First-principles data

When vacant O site near the boundary between non-crystalline HfO$_2$ and non-crystalline InGa$_3$Zn$_2$O$_8$ (1.0 Å into the amorphous HfO2 from interface 1, total charge +1, reaction: H in the O vacancy → the vacancy + H on a nearby anion) is calculated with HSE06 + transition-state theory with a kT/h prefactor (remark: one path at one site in one model; the products have a lower arrangement; not checked against measurements), the zero-point-corrected log10 of the reverse reaction rate in s⁻¹ at 125 °C is 7.1 and the zero-point-corrected log10 of the reverse reaction rate in s⁻¹ at 400 °C is 9.7. We ran HISS + transition-state theory with a kT/h prefactor on a Si dangling bond (backed by three Si) near the interface of Al2O3 on Si(001) (0.9 Å into the Si from interface 1, the upper (001) face of Si against Al2O3, total charge 0, reaction: Si• + H2O → Si-OH + H) (remark: one path at one site in one model; the bonds that change differ from those named; the released atom ends up bonded, not free; not checked against measurements) and found that its zero-point-corrected log10 of the reverse reaction rate in s⁻¹ at 125 °C is -12.9 and its zero-point-corrected log10 of the reverse reaction rate in s⁻¹ at 400 °C is -2.1. We ran HISS + transition-state theory with a kT/h prefactor on a Si dangling bond (backed by two Si and one Ge, a model of the Pb1 centre) near the interface of SiO$_2$/Si$_{0.5}$Ge$_{0.5}$(001) interface with the Si$_{0.5}$Ge$_{0.5}$ strained to Si (1.0 Å into the Si0.5Ge0.5 from interface 1, total charge +1, reaction: Si-H + H on an anion → bare Si + H2) (remark: one path at one site in one model; the products have a lower arrangement; the same calculation in HSE06 missed its lab check) and found that its zero-point-corrected log10 of the reverse reaction rate in s⁻¹ at 125 °C is 10.1 and its zero-point-corrected log10 of the reverse reaction rate in s⁻¹ at 400 °C is 11.5. When a C dangling bond (backed by three C, a C on a Si site of the top layer) near the interface of SiO2 on the polar faces of 4H-SiC (model 4) (0.9 Å into the 4H-SiC from interface 1, the Si face, (0001), of 4H-SiC against SiO2, total charge +1, reaction: C-H + H in a bond of the channel → bare C + H2) is calculated with HSE06 + transition-state theory with a kT/h prefactor (remark: one path at one site in one model; the bonds that change differ from those named; this method missed its lab check), the zero-point-corrected log10 of the reverse reaction rate in s⁻¹ at 125 °C is 1.6 and the zero-point-corrected log10 of the reverse reaction rate in s⁻¹ at 400 °C is 6.5. When an O vacancy in the near-interface region of amorphous Al$_2$O$_3$ on (001)-oriented bixbyite In$_2$O$_3$ (1.2 Å into the amorphous Al2O3 from interface 1, total charge 0, reaction: the O vacancy + H2 → 2 H on its cations) is calculated with RPBE + transition-state theory with a kT/h prefactor (remark: one path at one site in one model; an end point may not be fully relaxed; not checked against measurements), the zero-point-corrected log10 of the reverse reaction rate in s⁻¹ at 125 °C is 2.5 and the zero-point-corrected log10 of the reverse reaction rate in s⁻¹ at 400 °C is 7.0. When a Si dangling bond (backed by two Si and one Ge, a model of the Pb1 centre) near the interface of SiO$_2$/Si$_{0.75}$Ge$_{0.25}$(001) interface with the Si$_{0.75}$Ge$_{0.25}$ strained to Si (1.0 Å into the Si0.75Ge0.25 from interface 1, total charge 0, reaction: Si-H + HF → Si-F + H2) is calculated with r2SCAN + transition-state theory with a kT/h prefactor (remark: one path at one site in one model; the products have a lower arrangement; not checked against measurements), the zero-point-corrected log10 of the reverse reaction rate in s⁻¹ at 125 °C is -5.7 and the zero-point-corrected log10 of the reverse reaction rate in s⁻¹ at 400 °C is 2.1. We ran HSE06 + transition-state theory with a kT/h prefactor on regular O atom near the a-HfO$_2$/a-In$_3$GaZn$_2$O$_8$ interface (2.8 Å into the amorphous In3GaZn2O8 from interface 2, total charge +1, reaction: O-H → H on another O, sought towards the channel's middle) (remark: one path at one site in one model; the products have a lower arrangement; not checked against measurements) and found that its zero-point-corrected log10 of the reverse reaction rate in s⁻¹ at 125 °C is 8.8 and its zero-point-corrected log10 of the reverse reaction rate in s⁻¹ at 400 °C is 10.7. We ran HSE06 + transition-state theory with a kT/h prefactor on an As dangling bond (backed by one As, one Ga and one In) near the interface of Al2O3 on As-terminated In0.5Ga0.5As(001) (1.3 Å into the In0.5Ga0.5As from interface 1, the upper As-terminated (001) face of In0.5Ga0.5As against Al2O3, total charge 0, reaction: As-H + HF → As-F + H2) (remark: one path at one site in one model; an end point may not be fully relaxed; more than one step, with one saddle converged; not checked against measurements) and found that its zero-point-corrected log10 of the reverse reaction rate in s⁻¹ at 125 °C is -2.1 and its zero-point-corrected log10 of the reverse reaction rate in s⁻¹ at 400 °C is 4.3. When vacant O site near the boundary between non-crystalline SiO$_2$ and non-crystalline InGaZnO$_4$ (0.8 Å into the amorphous InGaZnO4 from interface 1, total charge +2, reaction: among the atoms of H in the O vacancy + H on a nearby anion, a step that breaks In-O, Zn-O, Zn-O, O-H and Si-H and forms Ga-O, In-O, Zn-O, O-H and Si-H) is calculated with HISS + transition-state theory with a kT/h prefactor (remark: one path at one site in one model; a more direct path may be much lower; an end point may not be fully relaxed; may include a change elsewhere in the stack; more than one step, with one saddle converged; not checked against measurements), the zero-point-corrected log10 of the reverse reaction rate in s⁻¹ at 125 °C is -0.2 and the zero-point-corrected log10 of the reverse reaction rate in s⁻¹ at 400 °C is 5.4. We ran r2SCAN + transition-state theory with a kT/h prefactor on vacant O site near the boundary between non-crystalline HfO$_2$ and non-crystalline InGaZn$_4$O$_7$ (6.7 Å into the amorphous InGaZn4O7 from interface 1, total charge +1, reaction: H in the O vacancy → the vacancy + H on a nearby anion) (remark: one path at one site in one model; the products have a lower arrangement; not checked against measurements) and found that its zero-point-corrected log10 of the reverse reaction rate in s⁻¹ at 125 °C is 9.0 and its zero-point-corrected log10 of the reverse reaction rate in s⁻¹ at 400 °C is 10.8. We ran r2SCAN + transition-state theory with a kT/h prefactor on vacant O site near the boundary between non-crystalline Al$_2$O$_3$ and non-crystalline InGa$_3$Zn$_2$O$_8$ (2.3 Å into the amorphous InGa3Zn2O8 from interface 2, total charge +1, reaction: H in the O vacancy → the vacancy + H on a nearby anion) (remark: one path at one site in one model; the products have a lower arrangement; not checked against measurements) and found that its zero-point-corrected log10 of the reverse reaction rate in s⁻¹ at 125 °C is 6.2 and its zero-point-corrected log10 of the reverse reaction rate in s⁻¹ at 400 °C is 9.1. We ran HSE06 + transition-state theory with a kT/h prefactor on regular O atom near the a-HfO$_2$/a-In$_2$O$_3$ interface (6.5 Å into the amorphous In2O3 from interface 1, total charge +1, reaction: O-H → H on another O, sought towards the channel's middle) (remark: one path at one site in one model; the products have a lower arrangement; not checked against measurements) and found that its zero-point-corrected log10 of the reverse reaction rate in s⁻¹ at 125 °C is 10.1 and its zero-point-corrected log10 of the reverse reaction rate in s⁻¹ at 400 °C is 11.5. We ran HISS + transition-state theory with a kT/h prefactor on the •Si≡Si3 defect near the SiO$_2$/Si(001) interface in model 3 (0.8 Å into the Si from interface 2, total charge -1, reaction: Si-H + H in a bond of the channel → bare Si + H2) (remark: one path at one site in one model; the bonds that change differ from those named; the products have a lower arrangement; the same calculation in HSE06 missed its lab check) and found that its zero-point-corrected log10 of the reverse reaction rate in s⁻¹ at 125 °C is 6.3 and its zero-point-corrected log10 of the reverse reaction rate in s⁻¹ at 400 °C is 9.2. We ran HISS + transition-state theory with a kT/h prefactor on a Si dangling bond (backed by two Ge and one O) near the interface of HfO2/SiO2 on Si0.75Ge0.25(001) strained to Si (0.4 Å into the Si0.75Ge0.25 from interface 4, the lower (001) face of Si0.75Ge0.25 against SiO2, total charge 0, reaction: Si-H + H2O → Si-OH + H2) (remark: one path at one site in one model; more than one step, with one saddle converged; the products have a lower arrangement; not checked against measurements) and found that its zero-point-corrected log10 of the reverse reaction rate in s⁻¹ at 125 °C is -6.8 and its zero-point-corrected log10 of the reverse reaction rate in s⁻¹ at 400 °C is 1.5. When a twofold-coordinated N with a dangling bond (bonded to two Si) near Si$_3$N$_4$/GaN interfaces on polar GaN faces (4.8 Å into the amorphous Si3N4 from interface 2, the N face, (000-1), of GaN against Si3N4, total charge 0, reaction: N• + H2 → N-H + H) is calculated with r2SCAN + transition-state theory with a kT/h prefactor (remark: one path at one site in one model; not checked against measurements), the zero-point-corrected log10 of the reverse reaction rate in s⁻¹ at 125 °C is 7.6 and the zero-point-corrected log10 of the reverse reaction rate in s⁻¹ at 400 °C is 10.0. We ran r2SCAN+rVV10 + transition-state theory with a kT/h prefactor on a C dangling bond (backed by three Si) near the interface of Al2O3 on 4H-SiC(0001) (0.9 Å into the 4H-SiC from interface 2, the C face, (000-1), of 4H-SiC against Al2O3, total charge 0, reaction: C• + H2 → C-H + H) (remark: one path at one site in one model; the released atom ends up bonded, not free; the products have a lower arrangement; the same calculation in HSE06 missed its lab check) and found that its zero-point-corrected log10 of the reverse reaction rate in s⁻¹ at 125 °C is 10.4 and its zero-point-corrected log10 of the reverse reaction rate in s⁻¹ at 400 °C is 11.7. We ran HSE06 + transition-state theory with a kT/h prefactor on a regular Ga-O bond near the interface of amorphous Al2O3 on β-Ga2O3(-201) (1.8 Å into the β-Ga2O3 from interface 1, total charge 0, reaction: Ga-O + H2 → Ga-H + H-O) (remark: one path at one site in one model; the products have a lower arrangement; not checked against measurements) and found that its zero-point-corrected log10 of the reverse reaction rate in s⁻¹ at 125 °C is 10.8 and its zero-point-corrected log10 of the reverse reaction rate in s⁻¹ at 400 °C is 11.9. We ran LC-ωPBE + transition-state theory with a kT/h prefactor on a Si dangling bond (backed by two Si and one O) near the interface of HfO2/SiO2 on Si(001) (0.6 Å into the Si from interface 1, the upper (001) face of Si against SiO2, total charge 0, reaction: Si• + HF → Si-F + H) (remark: one path at one site in one model; the released atom ends up bonded, not free; not checked against measurements) and found that its zero-point-corrected log10 of the reverse reaction rate in s⁻¹ at 125 °C is -10.7 and its zero-point-corrected log10 of the reverse reaction rate in s⁻¹ at 400 °C is -0.8. We ran HISS + transition-state theory with a kT/h prefactor on a regular Ge-Ge bond near the interface of GeO2 on Ge(001) (1.1 Å into the Ge from interface 1, total charge +1, reaction: Ge-H-Ge → Ge-Ge + H on a nearby anion) (remark: one path at one site in one model; more than one step, with one saddle converged; the products have a lower arrangement; not checked against measurements) and found that its zero-point-corrected log10 of the reverse reaction rate in s⁻¹ at 125 °C is -5.1 and its zero-point-corrected log10 of the reverse reaction rate in s⁻¹ at 400 °C is 2.5. We ran HISS + transition-state theory with a kT/h prefactor on regular O atom near the a-Al$_2$O$_3$/a-InGaZnO$_4$ interface (6.6 Å into the amorphous InGaZnO4 from interface 2, total charge +1, reaction: O-H → H on another O, sought towards the channel's middle) (remark: one path at one site in one model; may include a change elsewhere in the stack; the products have a lower arrangement; not checked against measurements) and found that its zero-point-corrected log10 of the reverse reaction rate in s⁻¹ at 125 °C is 4.7 and its zero-point-corrected log10 of the reverse reaction rate in s⁻¹ at 400 °C is 8.3. We ran r2SCAN+rVV10 + transition-state theory with a kT/h prefactor on an O vacancy near the interface of amorphous HfO2 on amorphous SiO2 (2.7 Å into the amorphous HfO2 from interface 1, total charge 0, reaction: the O vacancy + H2 → 2 H on its cations) (remark: one path at one site in one model; not checked against measurements) and found that its zero-point-corrected log10 of the reverse reaction rate in s⁻¹ at 125 °C is -19.9 and its zero-point-corrected log10 of the reverse reaction rate in s⁻¹ at 400 °C is -6.3. When vacant O site near the boundary between non-crystalline Al$_2$O$_3$ and non-crystalline InGaZn$_4$O$_7$ (0.2 Å into the amorphous InGaZn4O7 from interface 2, total charge +1, reaction: H in the O vacancy → the vacancy + H on a nearby anion) is calculated with r2SCAN + transition-state theory with a kT/h prefactor (remark: one path at one site in one model; may include a change elsewhere in the stack; the end differs between HSE06 and r2SCAN; not checked against measurements), the zero-point-corrected log10 of the reverse reaction rate in s⁻¹ at 125 °C is -2.2 and the zero-point-corrected log10 of the reverse reaction rate in s⁻¹ at 400 °C is 4.2. When an N dangling bond bonded to two Si and one Al, close to the interface of Si$_3$N$_4$ on polar Al$_{0.25}$Ga$_{0.75}$N faces (1.2 Å into the amorphous Si3N4 from interface 1, the metal face, (0001), of Al0.25Ga0.75N against Si3N4, total charge 0, reaction: N• + H2 → N-H + H) is calculated with r2SCAN + transition-state theory with a kT/h prefactor (remark: one path at one site in one model; the released atom ends up bonded, not free; an end point may not be fully relaxed; not checked against measurements), the zero-point-corrected log10 of the reverse reaction rate in s⁻¹ at 125 °C is 7.0 and the zero-point-corrected log10 of the reverse reaction rate in s⁻¹ at 400 °C is 9.6. We ran HISS + transition-state theory with a kT/h prefactor on an O vacancy near the interface of amorphous HfO2 on amorphous InGaZnO4 (0.1 Å into the amorphous InGaZnO4 from interface 2, total charge +1, reaction: H in the O vacancy → the vacancy + H on a nearby anion) (remark: one path at one site in one model; the products have a lower arrangement; not checked against measurements) and found that its zero-point-corrected log10 of the reverse reaction rate in s⁻¹ at 125 °C is 9.9 and its zero-point-corrected log10 of the reverse reaction rate in s⁻¹ at 400 °C is 11.4.